Simulation summary

[PBEsol] polar o-Hf0.5Zr0.5O2 with 6.25% of the cations replaced by Sc and 1.56% of the O sites left vacant as compensation, (111) film at -3% biaxial strain, one quasi-random Hf15Zr15Sc2O63 cell, single domain, axis 1 the long one and 3 along the polarization as counted from fluorite (remark: not checked against measurements): stress-form piezoelectric constant (e33) = -1.99 C/m2, stress-form piezoelectric constant (e31) = -0.59 C/m2, stress-form piezoelectric constant (e32) = -1.72 C/m2, stress-form piezoelectric constant (e15) = -0.04 C/m2, stress-form piezoelectric constant (e24) = 0.82 C/m2